Compound  Functional  Remark  Result
Ge38Sb19Se43 glass (at.%)  r2SCAN with HSE06's shift  a learned potential made the glass; this method failed a lab check: Tauc gap, between like materials  theoretical Tauc optical gap 0.715 eV
Ga17Sb32Te51 glass (at.%)  r2SCAN with HSE06's shift  a learned potential made the glass; this method failed a lab check: Tauc gap, between like materials  theoretical Tauc optical gap 0.738 eV
(SiO2)0.62(CaO)0.29(ZrO2)0.09 glass  r2SCAN with HSE06's shift  a learned potential made the glass  theoretical Tauc optical gap 6.00 eV; index of refraction at 633 nm 1.616
amorphous Ta55Ti32Sr13 oxide  r2SCAN with HSE06's shift  a learned potential made the glass  theoretical Tauc optical gap 4.27 eV; index of refraction at 633 nm 2.138